According to LDA, Ge substituting for Al in Ga3AlAs4 [Pmm2] (1 in 4) (remark: doubtful: it includes the strain energy of another functional's geometry) has a substitutional energy of 1.76 eV. According to LDA, the Te$_{\mathrm{Se}}$ defect in Mg$_3$S$_2$Se [P-3m1, #164] (substituted fraction x = 1/4) has a substitutional energy of 1.44 eV. According to SevenNet-0 (machine-learned potential), the Cl$_{\mathrm{S}}$ defect (next to 3 Hg and 1 Zn) in Zn$_2$HgMgS$_4$ [P3m1, #156] (substituted fraction x = 1/16) has a substitutional energy of -0.65 eV. According to rSCAN, the Bi$_{\mathrm{Sb}}$ defect in PtBaSb [P-6m2, #187] (substituted fraction x = 1/8) (remark: doubtful: it includes the strain energy of another functional's geometry) has a substitutional energy of 0.66 eV. According to GGA-PBE, Sn replacing Al (Sn_Al) in ordered InGa0.5Al0.5O3 [P-6m2, #187] (1 out of 4) has a substitutional energy of 4.59 eV. At the GGA-PBEsol level, the Bi$_{\mathrm{Zr}}$ defect in K2NiF4-type ZrBa$_2$O$_4$ (substituted fraction x = 1/5) shows a substitutional energy of 7.99 eV. At the GGA-PBE level, the Ge$_{\mathrm{Sb}}$ defect (site 1 of 4) in AlGa$_3$Sb$_4$ [P3m1, #156] (substituted fraction x = 1/16) shows a substitutional energy of 0.48 eV. At the r2SCAN+D3(BJ) level, Br substituting for Se in Sn2S3Se [R-3m] (1 in 4) shows a substitutional energy of -0.20 eV. At the GGA-PBE level, Na substituting for Ba in BaSr [Pm-3m] (1 in 16) shows a substitutional energy of 0.22 eV. According to PET-OMat-S (machine-learned potential), the Sb$_{\mathrm{Zr}}$ defect in cubic cesium hexaiodozirconate (substituted fraction x = 1/4) has a substitutional energy of 3.45 eV. At the PET-OMAD-S (machine-learned potential) level, Al substituting for Pb in Pb2SSe [R-3m] (1 in 14) shows a substitutional energy of -0.31 eV. According to r²SCAN, the F$_{\mathrm{O}}$ defect (4-fold site) in SnZn$_2$GeO$_6$ [R3, #146] (substituted fraction x = 1/24) (remark: doubtful: it includes the strain energy of another functional's geometry) has a substitutional energy of 0.54 eV. At the GGA-PBEsol level, the Ga$_{\mathrm{Zn}}$ defect (site 1 of 2) in ZnMgO$_2$ [P3m1, #156] (substituted fraction x = 1/8) shows a substitutional energy of -0.02 eV. At the GGA-PBE level, the As$_{\mathrm{C}}$ defect (site 1 of 2) in CSi$_3$ [P3m1, #156] (substituted fraction x = 1/8) shows a substitutional energy of 0.11 eV. At the PET-OMat-S (machine-learned potential) level, Sn substituting for Ga (site 1 of 2) in Ga2InBAs4 [Pm] (1 in 8) shows a substitutional energy of 0.69 eV. At the vdW-DF-cx level, the Zr$_{\mathrm{Sc}}$ defect in Cu$_2$ScN$_2$Cl [P-6m2, #187] (substituted fraction x = 1/4) (remark: doubtful: it includes the strain energy of another functional's geometry) shows a substitutional energy of -0.49 eV. According to LDA, the Sb$_{\mathrm{Ge}}$ defect (next to 4 Ge) in Ge$_2$Si [I-4m2, #119] (substituted fraction x = 1/20) has a substitutional energy of 0.97 eV. According to r²SCAN, P substituting for B in CrB [Cmcm] (1 in 12) (remark: doubtful: it includes the strain energy of another functional's geometry) has a substitutional energy of 1.64 eV. According to PBEsol+D3, the O$_{\mathrm{N}}$ defect in AuCa$_2$N [P2$_1$/m, #11] (substituted fraction x = 1/8) (remark: doubtful: it includes the strain energy of another functional's geometry) has a substitutional energy of -3.93 eV. At the GGA-PBE level, the Pd$_{\mathrm{Ni}}$ defect in fcc nickel (substituted fraction x = 1/27) shows a substitutional energy of 0.25 eV. According to GGA-PBE, the Cd$_{\mathrm{In}}$ defect in InAl$_3$N$_4$ [P-43m, #215] (substituted fraction x = 1/4) has a substitutional energy of 2.40 eV. According to GGA-PBE, the Zn$_{\mathrm{Co}}$ defect in B20 cobalt monosilicide (substituted fraction x = 1/16) has a substitutional energy of 2.61 eV. At the LDA level, the P$_{\mathrm{Se}}$ defect in TeSe [P3$_2$21, #154] (+1.6% biaxial strain in the (0001) plane, 1/12 doping) shows a substitutional energy of 0.60 eV. According to LDA, the Mn$_{\mathrm{Cu}}$ defect in ZnCu$_2$GeTe$_4$ [I-42m, #121] (substituted fraction x = 1/8) (remark: doubtful: it includes the strain energy of another functional's geometry) has a substitutional energy of 0.76 eV.